Computed values

Formula	Space group	Method	Calculated largest spacing between adjacent energy levels near the Fermi level [eV]	Calculated HOMO-LUMO gap [eV]
BaPbTi2O6	Imm2	PBE0	4.486	4.486